Computed values

| compound | symmetry | system | method | formation enthalpy [eV/atom] | measured |
|---|---|---|---|---|---|
| YNiTiS5 | Pbam | - | r2SCAN+rVV10 | -1.4 | - |
| Fe7Al | R-3m | - | r²SCAN | -0.1 | - |
| Bi2Ni2S5 | C2/m | - | r2SCAN+rVV10 | -0.4 | - |
| AgAu(OH)2 | C2 | - | r2SCAN+rVV10 | -0.5 | - |
| Fe2SBr2 | Pc | - | r2SCAN+rVV10 | -0.5 | - |
| ZnTi2GeS6 | Cm | - | r2SCAN+rVV10 | -1.0 | - |
| NaAg3O2F2 | Pbam | non-spin-polarized | r²SCAN | -1.1 | - |
| Zr2Fe3Os | P63/mmc | - | r2SCAN+rVV10 | -0.3 | - |
| Fe4Mo2O9 | P-1 | - | r2SCAN+U | -1.8 | - |
| CrRuP | P-62m | - | r²SCAN | -0.6 | - |
| CaB2O4 | P21 | - | r²SCAN | -2.9 | CaB2O4 (Pbcn): formation enthalpy = -3.0071 eV/atom (298 K) |
| Re3Se4Cl | P-1 | - | r2SCAN+rVV10 | -0.6 | - |